Calculated properties

compound; symmetry; system; method; remark; result
ordered HgS0.4Te0.6; I-4m2; -; PET-OMAD-S (machine-learned potential); without LO-TO splitting; ω_max(Γ) 236 cm⁻¹
In7SnPb; P312; -; r2SCAN; -; "electronic density of states near the Fermi level (within about 0.4 eV) 0.438 states/eV per atom; ω_max(Γ) of the simulation cell 101.5 cm⁻¹; formation energy referenced to the P-31m phases of In7Sn2 and In7Pb2 1.186 meV per atom"
InAsO4 (indium(III) arsenate); Cmcm; -; r2SCAN; -; compression modulus 83 GPa
Fr2BaSrF6; Fm-3m; -1% biaxial strain in the (111) plane; HISS; -; calculated electronic band gap 8.39 eV